We ran DFT (r2SCAN) on an In atom (with a share of the trapped electrons; neighbours O at 2.07, 2.18 and 2.38 Å; nearest metal Ga at 2.81 Å; 4.03 Å from the defect) at an O vacancy holding one H (charge -1; as H on metal; the missing O was bonded to 3 In and 1 Zn; nearest metals In at 2.1 Å, Zn at 2.3 Å, In at 2.5 Å, In at 2.8 Å and Ga at 3.0 Å) in InGaZnO4 in the amorphous state (remark: not checked against measurements; a learned potential made the glass; it may ionize in a larger cell; metals trap two of the electrons, and in HSE06 such forms are almost never as stable as charge +1; includes a lasting rearrangement of the glass; without the cell's charged background, about 0.2 eV higher per unit of positive charge; with the core hole its sign may differ) and found that its initial-state chemical shift of the In 1s binding energy from its mean in the defect-free film is 0.16 eV and its initial-state In 1s core-level shift (CLS) from the same atom's binding energy in the pristine structure is 0.27 eV.